* CoS (P63/mmc): MACE-MPA-0 (machine-learned potential) volume per atom 14.6 Å3/atom